- In2SnTe [I-42d]: r²SCAN+rVV10 crystal density 5.51 g/cm3, signed distance to the hull of all other phases (positive above) 21 meV atom⁻¹, E_coh per atom 3.02 eV/atom